crystal	space group	system	functional	remark	heat of formation [eV per atom]
Cd<sub>2</sub>MgTe<sub>3</sub>	Cm	Cm-type ordering	GGA-PBEsol	-	-0.52
LaCuZnGe2	I-4m2	-	PET-OMat-S (machine-learned potential)	-	-0.52
AlAg<sub>2</sub>	Cmcm	-	DFT-LDA	doubtful: it includes the strain energy of another functional's geometry	-0.12
MoBi<sub>2</sub>O<sub>6</sub>	Aea2	-	r2SCAN meta-GGA	-	-1.79
Cu<sub>2</sub>Ni<sub>5</sub>	Immm	-	GGA-PBEsol	-	0.04
TaW4Mo4	I4/mmm	-	GGA-PBEsol	-	-0.07
C<sub>18</sub>H<sub>12</sub>N<sub>4</sub>	P-1	-	HSE06+D3(BJ)	doubtful: it includes the strain energy of another functional's geometry	0.11
CuPtO<sub>4</sub>	I4<sub>1</sub>md	-	DFT-LDA	doubtful: it includes the strain energy of another functional's geometry	-0.75
Sn<sub>2</sub>Se<sub>3</sub>	C2/c	-	PET-OMat-S (machine-learned potential)	-	-0.28
Co<sub>5</sub>Ir	C2/m	-	DFT-LDA	doubtful: it includes the strain energy of another functional's geometry	0.06
VTi<sub>5</sub>	Amm2	-	vdW-DF2	doubtful: it includes the strain energy of another functional's geometry	0.07
Zn2Sn4Se5Te	P3m1	-	GGA-PBEsol	-	-0.36
Mo3InC2	P63/mmc	-	PET-OMat-S (machine-learned potential)	-	-0.01
AuLi<sub>3</sub>S<sub>2</sub>	R32	-	r2SCAN meta-GGA	-	-0.98
Ag7In	Pmmm	-	GGA-PBEsol	-	-0.02
Fe<sub>2</sub>P<sub>2</sub>N<sub>3</sub>Br<sub>3</sub>	P1	-	MS0	doubtful: it includes the strain energy of another functional's geometry	-0.05
Y<sub>3</sub>As<sub>2</sub>	R-3m	-	DFT-LDA	-	-1.20
Nb<sub>2</sub>TaS<sub>3</sub>Se<sub>3</sub>	P3m1	-	r2SCAN+rVV10	doubtful: it includes the strain energy of another functional's geometry	-1.07
W2Co3Al	P4/mmm	-	PET-OMat-S (machine-learned potential)	-	-0.18
Mg4CdS4Te	I4/m	-	SG4	-	-1.07
RuTeCl	P-1	P-1 order with 54% unlike pairs	rev-vdW-DF2	-	-0.28
NbPtS2Se2	Cm	-	HSE06+D3(BJ)	doubtful: it includes the strain energy of another functional's geometry	-0.67
Mo<sub>4</sub>Bi<sub>3</sub>LaN<sub>12</sub>	C2	-	optB88-vdW	doubtful: it includes the strain energy of another functional's geometry	-0.43
AmI<sub>2</sub>	P2<sub>1</sub>/c	-	GGA-PBEsol	-	-1.56